Simulation summary

Y<sub>3</sub>Sc<sub>2</sub>GaN<sub>6</sub> (P3m1), -1.6% biaxial strain parallel to (11-20) by MACE-MPA-0 (machine-learned potential) → energy difference ΔE with respect to the unstrained lattice 7.597 meV/atom, average in-plane normal stress (+ tensile, − compressive) -6.125 GPa
RuMoN<sub>2</sub> (P-3m1) by r²SCAN → average DOS within approximately ±0.2 eV of the Fermi level 0.795 states/eV per atom